Simulation summary

a mean-field microkinetic model on optB88-vdW//rev-vdW-DF2 (worse than guessing on published processes) gives a thermal ALD TiAl film deposited on the Al-terminated (110) face of gamma-TiAl by pulsing Ti(N(CH₃)₂)4 first, AlCl₃ second and H₂ third (doses: 10 Pa for 2 s then 100 Pa for 10 s then 100 Pa for 10 s, with 5 s purges) (remark: this model missed its lab check; the model has no sink for the precursor's carbon, so any that stays limits growth; saturation is unsure, as dense layers rebuild the surface; etching, with solid TiC favoured; that may be false, as this functional puts deposition too far uphill; the amount may depend on the film's assumed reach) a net Al growth per cycle (300 °C) of -6.6 atoms/nm² and a net Ti growth per cycle (300 °C) of -6.6 atoms/nm².
a mean-field microkinetic model on optB88-vdW//rev-vdW-DF2 (worse than guessing on published processes) gives thermal ALD of RhAl on Al/Rh-terminated RhAl(110) using Rh(CH₂CHCH₂)₃, AlI₃ and H₂ in sequence (doses: 10 Pa for 2 s then 100 Pa for 10 s then 100 Pa for 10 s, with 5 s purges) (remark: this model missed its lab check; the model has no sink for the precursor's carbon, so any that stays limits growth; self-limited growth) a net Al growth per cycle (200 °C) of 1.4 atoms/nm², a net Rh growth per cycle (200 °C) of 1.5 atoms/nm², a net Al growth per cycle (300 °C) of 1.1 atoms/nm², a net Rh growth per cycle (300 °C) of 1.1 atoms/nm², a net Al growth per cycle (400 °C) of 0.92 atoms/nm² and a net Rh growth per cycle (400 °C) of 0.92 atoms/nm².
a mean-field microkinetic model on rev-vdW-DF2 (worse than guessing on published processes) predicts that thermal ALD of Al₃Ti on Al-terminated Al₃Ti(110) using TiF₄, Al(CH₃)₂Cl and H₂ in sequence (doses: 10 Pa for 2 s then 100 Pa for 10 s then 100 Pa for 10 s, with 5 s purges) (remark: this model missed its lab check; saturation is unsure, as dense layers rebuild the surface; no growth of Al3Ti, with solid TiC favoured; that may be false, as this functional puts deposition too far uphill; the co-reactant alone keeps depositing its own metal; the outcome rests on a by-product's vapour pressure, which is very unsure) has a net Al growth per cycle (300 °C) of -0.27 atoms/nm² and a net Ti growth per cycle (300 °C) of -0.090 atoms/nm².
a mean-field microkinetic model on rev-vdW-DF2 (worse than guessing on published processes) predicts that thermal ALD of CoAl on Al/Co-terminated CoAl(110) from CoCp(CO)2, then AlI3, then H2 (doses: 10 Pa for 2 s then 100 Pa for 10 s then 100 Pa for 10 s, with 5 s purges) (remark: this model missed its lab check; the model has no sink for the precursor's carbon, so any that stays limits growth; by-products leave only because the model's crowding weakens their binding; self-limited growth, with solid C favoured; not yet steady) has a net Al growth per cycle (400 °C) of 1.9 atoms/nm² and a net Co growth per cycle (400 °C) of 1.9 atoms/nm².
a mean-field microkinetic model on r2SCAN+rVV10//rev-vdW-DF2 (worse than guessing on published processes) predicts that thermal ALD of NiAl on Al/Ni-terminated NiAl(110) using Ni(CO)₄ and then Al(CH₃)₃ (doses: 10 Pa for 2 s then 100 Pa for 10 s, with 5 s purges) (remark: this model missed its lab check; growth from the precursor alone may be false; the model has no sink for the precursor's carbon, so any that stays limits growth; saturation is unsure, as dense layers rebuild the surface; no growth of NiAl, with solid C favoured; that may be false, as this functional puts deposition too far uphill) has a net Al growth per cycle (100 °C) of 0.00 atoms/nm², a net Ni growth per cycle (100 °C) of 0.00 atoms/nm², a net Al growth per cycle (200 °C) of 0.00 atoms/nm² and a net Ni growth per cycle (200 °C) of 0.00 atoms/nm².
a mean-field microkinetic model on r2SCAN+rVV10//rev-vdW-DF2 (worse than guessing on published processes) gives thermal ALD of CuAl2 on Al-terminated θ-CuAl2(001) from [CuCl]3, then AlH3(N(CH3)3) (doses: 10 Pa for 2 s then 100 Pa for 10 s, with 5 s purges) (remark: this model missed its lab check; growth from the precursor alone may be false; some by-products' volatility is assumed; saturation is unsure, as dense layers rebuild the surface; unlimited, CVD-like growth from an endless supply of gas, off the film's composition; the amount may depend on the film's assumed reach; the co-reactant alone keeps depositing its own metal; the outcome rests on a by-product's vapour pressure, which is very unsure) a net Al growth per cycle (100 °C) of 350 atoms/nm² and a net Cu growth per cycle (100 °C) of 58 atoms/nm².
a mean-field microkinetic model on r2SCAN+rVV10//rev-vdW-DF2 (worse than guessing on published processes) gives Al₃Ta thermal ALD (substrate: Al-terminated Al₃Ta(110), pulse 1: Ta(N(CH₃)₂)5, pulse 2: Al(CH₃)₂Cl, pulse 3: H₂) (doses: 10 Pa for 2 s then 100 Pa for 10 s then 100 Pa for 10 s, with 5 s purges) (remark: this model missed its lab check; the model has no sink for the precursor's carbon, so any that stays limits growth; saturation is unsure, as dense layers rebuild the surface; no growth of Al3Ta, with solid TaC favoured; that may be false, as this functional puts deposition too far uphill) a net Al growth per cycle (100 °C) of 0.00 atoms/nm² and a net Ta growth per cycle (100 °C) of 0.00 atoms/nm².
a mean-field microkinetic model on optB88-vdW//rev-vdW-DF2 (worse than guessing on published processes) predicts that thermal ALD of IrAl on Al/Ir-terminated IrAl(110) from IrCp(CO)2, then AlI3, then H2 (doses: 10 Pa for 2 s then 100 Pa for 10 s then 100 Pa for 10 s, with 5 s purges) (remark: this model missed its lab check; the model has no sink for the precursor's carbon, so any that stays limits growth; self-limited growth) has a net Al growth per cycle (200 °C) of 2.1 atoms/nm², a net Ir growth per cycle (200 °C) of 2.1 atoms/nm², a net Al growth per cycle (300 °C) of 2.9 atoms/nm² and a net Ir growth per cycle (300 °C) of 2.9 atoms/nm².
a mean-field microkinetic model on r2SCAN+rVV10//rev-vdW-DF2 (worse than guessing on published processes) gives thermal ALD of RuAl on Al-terminated RuAl(100) from RuCp2, then Al(CH3)2Cl, then H2 (doses: 10 Pa for 2 s then 100 Pa for 10 s then 100 Pa for 10 s, with 5 s purges) (remark: this model missed its lab check; the model has no sink for the precursor's carbon, so any that stays limits growth; no growth of RuAl, with solid C favoured; that may be false, as this functional puts deposition too far uphill) a net Al growth per cycle (100 °C) of 0.00 atoms/nm² and a net Ru growth per cycle (100 °C) of 0.00 atoms/nm².
a mean-field microkinetic model on RPBE//rev-vdW-DF2 (worse than guessing on published processes) predicts that thermal ALD of Al3Sc on Al/Sc-terminated Al3Sc(111) from Sc(acac)3, then AlH(CH3)2 (doses: 10 Pa for 2 s then 100 Pa for 10 s, with 5 s purges, acac: acetylacetonate) (remark: this model missed its lab check; the model has no sink for the precursor's carbon, so any that stays limits growth; the cycles deposit an excess of the co-reactant's metal, with solid C favoured; the co-reactant alone keeps depositing its own metal) has a net Al growth per cycle (200 °C) of 11 atoms/nm², a net Sc growth per cycle (200 °C) of 0.00 atoms/nm², a net Al growth per cycle (300 °C) of 1000 atoms/nm², a net Sc growth per cycle (300 °C) of 0.00 atoms/nm², a net Al growth per cycle (400 °C) of 5200 atoms/nm² and a net Sc growth per cycle (400 °C) of 0.00 atoms/nm².